- tetragonal intermetallic Sc₃Pd₂Ni in P4/mmm, tetragonal: MACE-MPA-0 (machine-learned potential) Hill shear modulus 38.93 GPa, Hill Young's modulus EH 103.9 GPa, elastic stiffness c11 150.5 GPa, elastic stiffness c12 78.00 GPa, elastic stiffness c13 82.35 GPa, elastic stiffness c33 153.2 GPa
- tetragonal intermetallic La₂NiPd in P4/mmm, tetragonal: PET-OMat-S (machine-learned potential) Hill shear modulus 11.95 GPa, Hill Young's modulus EH 33.77 GPa, elastic stiffness c11 93.94 GPa, elastic stiffness c12 48.46 GPa, elastic stiffness c13 50.40 GPa, elastic stiffness c33 92.50 GPa
- orthorhombic Ta₂HfGe₂Si₄ in C222, orthorhombic: MACE-MPA-0 (machine-learned potential) Hill shear modulus 119.2 GPa, Hill Young's modulus EH 296.8 GPa, Voigt-Reuss-Hill Poisson ratio ν_VRH 0.244, speed of sound (longitudinal, polycrystalline) 6.094 km/s, transverse acoustic velocity vT in polycrystalline form 3.544 km/s, θD^el 469.4 K
- Sc2AlN3 in P-3m1: rev-vdW-DF2 Hill shear modulus 152.0 GPa, Hill Young's modulus EH 369.0 GPa, elastic stiffness c11 434.9 GPa, elastic stiffness c12 117.6 GPa, elastic stiffness c13 88.22 GPa
- trigonal Mg₂GeO₄ in P-3m1, trigonal: SevenNet-l3i5 (machine-learned potential) Hill shear modulus 59.18 GPa, Hill Young's modulus EH 150.2 GPa, elastic stiffness c11 162.2 GPa, elastic stiffness c12 69.37 GPa, elastic stiffness c13 57.67 GPa, elastic stiffness c33 310.2 GPa; vs observed: Mg2GeO4 (spinel, Fd-3m): shear modulus 110 GPa (single crystal, 298 K)
- cubic intermetallic LaCu₄In in F-43m, cubic: DFT (PBEsol) Hill shear modulus 39.91 GPa, Hill Young's modulus EH 106.4 GPa, elastic stiffness c11 143.7 GPa, elastic stiffness c12 87.98 GPa, elastic stiffness c44 50.81 GPa, Voigt-Reuss-Hill Poisson ratio ν_VRH 0.334
- Hf5Ag in P4/mmm: MACE-MPA-0 (machine-learned potential) Hill shear modulus 40.03 GPa, Hill Young's modulus EH 107.4 GPa, elastic stiffness c11 179.4 GPa, elastic stiffness c12 66.92 GPa, elastic stiffness c13 100.1 GPa, elastic stiffness c33 128.0 GPa
- tetragonal intermetallic ScRhPt₂ in P4/mmm, tetragonal: PET-MAD-S 1.6 (machine-learned potential) Hill shear modulus 90.85 GPa, Hill Young's modulus EH 233.8 GPa, elastic stiffness c11 267.9 GPa, elastic stiffness c12 128.0 GPa, elastic stiffness c13 147.1 GPa, elastic stiffness c33 267.2 GPa
- tetragonal intermetallic CaZr₂Pt₂ in I4/mmm, tetragonal: PET-OMat-S (machine-learned potential) Hill shear modulus 33.10 GPa, Hill Young's modulus EH 89.68 GPa, elastic stiffness c11 153.2 GPa, elastic stiffness c12 77.25 GPa, elastic stiffness c13 80.22 GPa, elastic stiffness c33 143.7 GPa
- cubic In₆Sr₄O₁₂Te in I-43m, cubic: MACE-MPA-0 (machine-learned potential) Hill shear modulus 7.08 GPa, Hill Young's modulus EH 20.35 GPa, elastic stiffness c11 60.06 GPa, elastic stiffness c12 50.90 GPa, elastic stiffness c44 9.49 GPa, Voigt-Reuss-Hill Poisson ratio ν_VRH 0.437
- Na3AuTe2 in R-3c: PET-OMat-S (machine-learned potential) Hill shear modulus 8.34 GPa, Hill Young's modulus EH 21.78 GPa, elastic stiffness c11 27.83 GPa, elastic stiffness c12 13.27 GPa, elastic stiffness c13 9.07 GPa, elastic stiffness c33 54.18 GPa
- cubic yttrium aluminum oxide (Y₆Al₂O) in Fm-3m, cubic: PET-OMAD-S (machine-learned potential) Hill shear modulus 40.05 GPa, Hill Young's modulus EH 99.30 GPa, elastic stiffness c11 105.1 GPa, elastic stiffness c12 42.78 GPa, elastic stiffness c44 47.38 GPa, Voigt-Reuss-Hill Poisson ratio ν_VRH 0.240